CaTi2O4-type MgCr2O4; r2SCAN+U; √⟨u²⟩ per Cartesian component for Mg at 0 K: 0.056 Å; √⟨u²⟩ per Cartesian component for Cr at 0 K: 0.035 Å; √⟨u²⟩ per Cartesian component for O at 0 K: 0.051 Å
HfTi2N in Cmmm; r2SCAN meta-GGA; √⟨u²⟩ per Cartesian component for Hf at 0 K: 0.029 Å; √⟨u²⟩ per Cartesian component for Ti at 0 K: 0.038 Å; √⟨u²⟩ per Cartesian component for N at 0 K: 0.051 Å